With DFT-r2SCAN, we obtain for Nd2PdPtO5 (P2/m) a crystal density of 9.11 g/cm³ and an energy relative to competing phases of -12 meV atom⁻¹.
With r2SCAN+rVV10, we obtain for PtSnO₃(0001) (R-3, No. 148) an IP of 5.24 eV.